ScSe (P63/mmc), S substituting for Se (site 1 of 2), 1 in 16 / r²SCAN+SOC (remark: doubtful: it includes the strain energy of another functional's geometry) / substitution energy -0.81 eV
AlTi8 (I4/mmm), substitutional Hf on the Ti site (next to 2 Al and 10 Ti), 1 of 24 replaced / DFT (PBEsol) / substitution energy 0.16 eV
LaKSiS4 (P2_1), substitutional Sr on the K site, 1 of 4 replaced / DFT (r2SCAN) / substitution energy 0.12 eV
Hf6VAs2 (P31m), Ta substituting for Hf (12-fold site), 1 in 18 / DFT-LDA (remark: doubtful: it includes the strain energy of another functional's geometry) / substitution energy 0.21 eV
MgZr2In (P4/mmm), Zn substituting for In, 1 in 8 / MACE-MPA-0 (machine-learned potential) / substitution energy 0.51 eV
MoW2S6 (P1), substitutional As on the S site (site 5 of 6), 1 of 24 replaced / rVV10 / substitution energy 1.92 eV
thortveitite-type Sc2Ge2O7, substitutional Ag on the Ge site, 1 of 6 replaced / DFT (PBEsol) / substitution energy 7.23 eV
TaCaAs2 (R-3m), substitutional Si on the As site, 1 of 14 replaced / r²SCAN-L (remark: doubtful: it includes the strain energy of another functional's geometry) / substitution energy 1.23 eV
skutterudite IrAs3, substitutional P on the As site, 1 of 24 replaced / DFT (PBEsol) / substitution energy -0.26 eV
Al2CuNi3Ti2 (P3m1), substitutional Co on the Ni site (next to 3 Al, 1 Cu, 3 Ni and 4 Ti), 1 of 12 replaced / DFT (PBEsol) / substitution energy 0.25 eV
CrRbCl3 (C2/c), substitutional Sb on the Cr site (site 2 of 2), 1 of 8 replaced / r²SCAN+rVV10 (remark: not the ground state; doubtful: it includes the strain energy of another functional's geometry) / substitution energy 2.75 eV
CeMo2CSi2 (P4/mmm), Ga substituting for Si, 1 in 8 / optB86b-vdW (remark: doubtful: it includes the strain energy of another functional's geometry) / substitution energy 0.38 eV
Bi4GaIn3 (P-43m), substitutional Ge on the Ga site, 1 of 4 replaced / DFT-LDA (remark: doubtful: it includes the strain energy of another functional's geometry) / substitution energy 0.30 eV
PtMgBa2O6 (Fm-3m), substitutional Zn on the Mg site, 1 of 4 replaced / hybrid DFT (HSE06) (remark: doubtful: the cells may be in different spin or electronic states, so their differences needn't come from the stated change) / substitution energy 2.90 eV
Hf4SnS7Se3 (P3m1), Zr substituting for Hf (site 3 of 4), 1 in 12 / r²SCAN+D3(BJ) / substitution energy 0.01 eV
Nb5Si3 (P63/mcm), Mn substituting for Si, 1 in 12 / PET-OMat-S (machine-learned potential) / substitution energy 1.77 eV
PdSeS (P3m1), substitutional Cl on the S site, 1 of 9 replaced / rev-vdW-DF2 / substitution energy -0.16 eV
famatinite Cu3SbS4 (I-42m), substitutional Au on the Sb site, 1 of 4 replaced / hybrid DFT (HSE06) / substitution energy 2.74 eV
Cd4MgS2Se3 (Cm), substitutional Li on the Cd site (site 2 of 4), 1 of 12 replaced / DFT (r2SCAN) / substitution energy 0.25 eV
ilmenite-type SnCaO3, substitutional Sr on the Ca site, 1 of 6 replaced / SCAN (remark: doubtful: it includes the strain energy of another functional's geometry) / substitution energy 0.42 eV
Zr3Ti3Sn2Si (P-62m), Mn substituting for Zr, 1 in 9 / SevenNet-0 (machine-learned potential) / substitution energy 1.39 eV
MoN (Pm-3m), substitutional F on the N site, 1 of 12 replaced / MS-B86bl (remark: doubtful: it includes the strain energy of another functional's geometry) / substitution energy -2.14 eV
InLa3O6 (Cmc2_1), substitutional Fe on the In site, 1 of 4 replaced / hybrid DFT (HSE06) / substitution energy -0.88 eV
rocksaline MoMgN2, substitutional Fe on the Mo site, 1 of 8 replaced / DFT (PBEsol) / substitution energy 3.84 eV
Zn3MgS2Se2 (P3m1), substitutional As on the S site (site 2 of 4), 1 of 12 replaced / PET-OMat-S (machine-learned potential) / substitution energy 1.94 eV
ZnK4AsP (R3m), substitutional Cs on the K site (next to 3 As, 6 K and 1 P), 1 of 16 replaced / DFT (PBEsol) / substitution energy 0.10 eV
Pd9NiSn2 (P4/mmm), Al substituting for Sn, 1 in 4 / MACE-MPA-0 (machine-learned potential) / substitution energy -0.40 eV
T-NbYO4, substitutional Sb on the Y site, 1 of 8 replaced / DFT-LDA (remark: doubtful: it includes the strain energy of another functional's geometry) / substitution energy 7.16 eV
Al2CO (I-42d), substitutional F on the O site, 1 of 8 replaced / MS2 (remark: doubtful: it includes the strain energy of another functional's geometry) / substitution energy 2.85 eV
inverse Heusler AlCoFe2, substitutional Ga on the Al site, 1 of 8 replaced / DFT (PBEsol) / substitution energy 0.36 eV
ilmenite-type SnZnO3, substitutional W on the Zn site, 1 of 8 replaced / hybrid DFT (HSE06) / substitution energy 2.55 eV
Ga5HfMg2 (C2/m), substitutional Si on the Ga site (next to 8 Ga and 4 Hf), 1 of 20 replaced / DFT (PBEsol) (remark: doubtful) / substitution energy 0.17 eV